DFT results

Q: What does HSE06 give for Hf on Al's site next to a vacancy of Al in wurtzite AlN (P63mc) (charge -1, spin 1/2, about C1 symmetry, nucleus: Al with 4 N at 1.87 to 1.89 Å, 1.87 Å from the atom with the most spin) (remark: the sign means little, as η is near 1)?
A: The ²⁷Al quadrupolar coupling constant is 3.25 MHz and the asymmetry parameter η is 0.99.